Computed values

Calculations on a two-dimensional (2D) nanosheet of tetragonal O2PbSn in P4/nmm (5 layers) with HSE06@PBE (remark: doubtful) yield an ionization potential of 3.84 eV.
With r²SCAN, we obtain for the (11-20) rhombohedral ordered PbS0.2Se0.4Te0.4 surface in R3m (4.4 Å film) an ionization potential of 4.98 eV.
With PBE, we obtain for the (100) surface of Na2PdAs2 in Cmcm (6.0 Å film) an ionization potential of 2.50 eV.
Experimentally, AlAs (F-43m) has an ionisation energy of 6 eV. Calculations on the (10-10) wurtzite aluminum arsenide surface in P6_3mc (10.5 Å film) with r²SCAN+D3(BJ) yield an ionization potential of 5.62 eV.
With HSE06@PBE, we obtain for a (001) slab of tetragonal magnesium acetylide (MgC2) in I4/mmm (14.1 Å film) an ionization potential of 7.63 eV.
Calculations on the (100) ferroelectric orthorhombic hafnium oxide surface (10.4 Å film) with HSE06@PBE yield an ionization potential of 8.41 eV.
Calculations on a two-dimensional (2D) nanosheet of Ge2HSi2 (with Cl for the outermost H) with r²SCAN yield an ionization potential of 6.14 eV.
With PBE0@PBE, we obtain for the (11-20) rhombohedral ordered ZnSe0.5Te0.5 surface in R3m (4.2 Å film) an ionization potential of 6.63 eV.